First-principles data

With r2SCAN, we obtain for InNiTb in No. 189 a bulk resistivity times mean free path along the axis where the product is largest of 20.9 ×10⁻¹⁶ Ω m². With r2SCAN+rVV10, we obtain for InPu2Cl6 in P-31m a conduction-band density-of-states effective mass of 13 m0, a Nc at room temperature of 1.2e+21 per cm³, a ΔE to next CB (same spin) of 0.03 eV, an energy offset to the CBM of the other spin channel of 1.20 eV, a hole mass of 40 m0 and a density of states effective mass of holes of 12 m0.